DFT results

| Crystal | Symmetry | System | Functional | Remark | Result |
|---|---|---|---|---|---|
| wurtzite GaN | - | Mo atom occupying a Ga lattice site (MoGa), charge +1, spin 1, about C3v symmetry, nucleus: N with 1 Mo at 1.97 Å and 3 Ga at 1.98 to 1.99 Å, 1.97 Å from the atom with the most spin, mean of 3 alike | hybrid DFT (HSE06) | - | PAW-sphere p spin population of the atom 0.005 electrons |
| alpha-quartz SiO2 | P3221 | Sn-Al pair (SnSi–AlSi), net spin moment: 0 μB for charge -1, 1 μB for charge -2 | DFT (r2SCAN) | the same atoms are lower as another defect; the pair isn't bound at some charges | generalised configuration coordinate offset ΔQ between the -1 and -2 charge states 5.58 amu^½ Å; maximum atomic displacement between charge states -1 and -2 0.45 angstrom |